SbPTe (P4/nmm) by HSE12 (remark: doubtful) => electronic DOS in a window of about ±0.2 eV centered on the Fermi energy 0.449 states/eV per atom
ScO$_{2}$ (Fm-3m) by r2SCAN+rVV10 => electronic DOS in a window of about ±0.2 eV centered on the Fermi energy 1.053 states/eV per atom, mean Fermi velocity ⟨v$_{F}$⟩ 2.730 10⁵ m/s, relative energy vs. the C2/m polymorph 398.4 meV/atom